Calculated properties

crystal & symmetry & theory & energy relative to the composition-weighted average of GaAlSe$_3$ and GaAlTe$_3$ in their Cc forms [meV per atom] \\
\hline
monoclinic AlGaSeTe$_2$ & Cc & DFT (LDA) & 5.825 \\